Calculated properties

r²SCAN run on substitutional W on the Al site at the Al3Sc(111)/Ti(0001) coincidence interface, 1 solute per 0.87 nm², 1:4 surface unit cell match, twist angle 0°, Ti strain -1.6% and -1.6% (remark: not checked against measurements; an idealized interface, with no sites tried inside the Ti; the conductor would break within itself first) finished: surface segregation energy (bulk Al3Sc substitutional site → Ti fracture face, negative if segregation is favored) = 2.54 eV
r²SCAN run on P substituting for Sc at the coincidence interface of Al3Sc(111) with Ru(0001), one solute atom per 0.87 nm², matched at 3:13 surface cells, rotated by 16.1°, Ru strained by 2.7% and 2.7% (remark: not checked against measurements; an idealized interface, with no sites tried inside the Ru; the conductor would break within itself first) finished: free-surface segregation energy from a substitutional site in bulk Al3Sc (negative if bound), solute on the Al3Sc fracture surface = -1.15 eV
r²SCAN run on Ti in place of Sc at the Al3Sc(111)/AlN(000-1) (wurtzite, N-terminated) coincidence interface, solute coverage 1 atom per 1.16 nm², 4:13 coincidence cell, 13.9° rotation, AlN strained 3.2% and 3.2% (remark: not checked against measurements; an idealized interface, with no sites tried inside the AlN; the conductor would break within itself first; the fracture surfaces are metastable) finished: free-surface segregation energy from a substitutional site in bulk Al3Sc (negative if bound), solute on the Al3Sc fracture surface = -0.22 eV